Simulation summary

crystal & space group & system & theory & remark & electron effective mass [mₑ] \\
\hline
Cr1 Si1 Te3 & R$\bar{3}$, #148 & ultrathin sheet, 1 layer & PBE+D3(BJ) & - & 0.59 \\
Al3 Mg1 O8 Sc1 Zn1 & R3m, #160 & - & PBEsol & - & 0.38 \\
ordered PbHf$_{0.5}$Ti$_{0.5}$O$_3$ & R3m, #160 & - & PBEsol & - & 1.28 \\
ordered PbS$_{0.5}$Se$_{0.25}$Te$_{0.25}$ & C2/m, #12 & - & PBE & doubtful & 0.14 \\
Hf1 O8 Si1 Ti1 Zr1 & Pmm2, #25 & - & vdW-DF-cx & doubtful & 3.38 \\
Sn2GeSiO8 & C2/m & - & PBEsol & - & 0.21 \\
ordered W$_{0.5}$Mo$_{0.5}$SSe & Pm, #6 & ultrathin sheet, 2 layers & LDA & doubtful & 0.80 \\
MgZnSi2P4 & P21 & - & PBE & - & 0.30 \\
In3 S1 Se2 & Cm, #8 & ultrathin sheet, 1 layer & PBE+D3(BJ) & - & 0.21 \\
ordered Mg$_{0.2}$Cd$_{0.2}$Zn$_{0.6}$S & R3m, #160 & - & PBE & - & 0.18 \\
ordered Mg$_{0.5}$Zn$_{0.5}$GeO$_3$ & R3, #146 & - & r2SCAN & - & 0.30 \\
Al5 As5 Ga1 P1 & Pmm2, #25 & - & PBE & doubtful & 0.33 \\
Hf1 O8 Si1 Sn2 & C2, #5 & - & PBE & - & 0.75 \\
Bi2Sb2SeTe5 & Pm & sheet, 1 layer & PBE+D3(BJ) & - & 0.10 \\
K4HfZrF12 & C2 & - & PBE & doubtful & 7.09 \\
Cd1 Na2 Sn1 Te4 & I$\bar{4}$2m, #121 & - & PBEsol & doubtful: the gap is so narrow that the bands may be inverted & 0.21 \\